{"compound": "monoclinic silicon", "space_group": "C2/m, no. 12", "method": "DFT (r2SCAN)", "effective mass of holes in the b direction [m₀]": 0.14, "hole band mass in a direction inclined at 3° to [100] [m₀]": 0.43, "hole effective mass at 3° from the normal to the ab plane [m₀]": 2.7, "experiment": "Si (Fd-3m): hole mass = 0.52 m_e (density-of-states, heavy and light bands, split-off band excluded)"}
{"compound": "monoclinic trivanadium heptoxide", "space_group": "C2/c, no. 15", "method": "r²SCAN+U", "hole effective mass at 8° from the normal to the ab plane [m₀]": 10, "hole band mass in a direction inclined at 8° to [100] [m₀]": 40}
{"compound": "monoclinic Li3TbEr2Se6", "space_group": "C2/m, no. 12", "method": "DFT (r2SCAN)", "mh* (⊥ ab plane) [m₀]": 0.36, "hole effective mass along the a axis [m₀]": 1.8, "effective mass of holes in the b direction [m₀]": 1.8}
{"compound": "Na5CuO2(OH)2", "space_group": "Pnma", "method": "DFT (r2SCAN)", "effective mass of holes in the b direction [m₀]": 13}
{"compound": "monoclinic Ba2SiSe4", "space_group": "P2_1/m, no. 11", "method": "r²SCAN+rVV10", "effective mass of holes in the b direction [m₀]": 0.24, "effective mass of holes at 9° to the c-axis [m₀]": 6.1, "m* of holes at 9° from the normal to (100) [m₀]": 7.0}
{"compound": "orthorhombic NaMnBr3", "space_group": "Ama2, no. 40", "method": "r²SCAN+U+rVV10", "effective mass of holes in the b direction [m₀]": 4.0, "hole effective mass along [001] [m₀]": 5.9, "hole effective mass along the a axis [m₀]": 9.6}
{"compound": "C26H42Si2", "space_group": "P-1", "method": "r²SCAN+rVV10", "hole effective mass mh* at 6° to the [111] axis [m₀]": 2.5, "hole effective mass mh* at 16° to the [1−11] axis [m₀]": 12}
{"compound": "monoclinic Rb2YPuS4", "space_group": "P2/m, no. 10", "method": "r²SCAN+rVV10", "effective mass of holes in the b direction [m₀]": 0.56, "hole band mass in a direction inclined at 6° to [100] [m₀]": 2.5, "hole effective mass at 6° from the normal to the ab plane [m₀]": 14}
{"compound": "monoclinic RbAgIrF6", "space_group": "C2, no. 5", "method": "DFT (r2SCAN)", "hole effective mass along the a axis [m₀]": 14}
{"compound": "triclinic C3H12NNaO8P2", "space_group": "P-1, no. 2", "method": "r²SCAN+rVV10", "hole effective mass mh* at 30° to the [11−1] axis [m₀]": 8.7, "hole effective mass mh* at 18° to the [1−11] axis [m₀]": 13}
{"compound": "triclinic Ni(AsF6)2", "space_group": "P-1, no. 2", "method": "r²SCAN+U+rVV10", "hole band mass in a direction inclined at 13° to [100] [m₀]": 23, "hole effective mass mh* at 14° to the [1−10] axis [m₀]": 26}
{"compound": "C8H8N2S", "space_group": "P-1", "method": "r²SCAN+rVV10", "hole effective mass mh* at 21° to the [10−1] axis [m₀]": 2.2, "effective mass of holes at 9° to the b-axis [m₀]": 6.8, "hole effective mass mh* at 18° to the [1−11] axis [m₀]": 15}
{"compound": "orthorhombic PtU2S4", "space_group": "Fdd2, no. 43", "method": "DFT (r2SCAN)", "hole effective mass along [001] [m₀]": 1.9, "effective mass of holes in the b direction [m₀]": 3.2, "hole effective mass along the a axis [m₀]": 11}
{"compound": "trigonal Rb2Al2Sb2O7", "space_group": "P-3m1, no. 164", "method": "DFT (r2SCAN)", "in-plane (ab) hole effective mass [m₀]": 7.7, "hole effective mass along [001] [m₀]": 3.0}
{"compound": "trigonal Sr3Cr2NbO9", "space_group": "P-3m1, no. 164", "method": "r²SCAN+U", "in-plane (ab) hole effective mass [m₀]": 7.0, "hole effective mass along [001] [m₀]": 4.4}
{"compound": "monoclinic MnAuBr6", "space_group": "C2/m, no. 12", "method": "r²SCAN+U+rVV10", "hole effective mass mh* at 5° to the [101] axis [m₀]": 2.1, "effective mass of holes in the b direction [m₀]": 2.9, "hole effective mass mh* at 13° to the [10−1] axis [m₀]": 4.6}